Calculated properties

Q: What does DFT-PBEsol give for Nb2Ti2GeSi (P4mm)?
A: The bulk modulus is 173 GPa.

Q: What does GFN1-xTB (tight binding) give for Ga$_{2}$Al$_{2}$As$_{3}$Sb (C2)?
A: The bulk modulus is 61 GPa.